First-principles data

| Compound | Symmetry | Theory | Calculated direct gap E$_{g}$,dir [eV] | experimental value |
|---|---|---|---|---|
| β-TeI | C2/m | rev-vdW-DF2 | 0.882 | TeI (α, P-1): optical gap = 1.32 eV (optical) |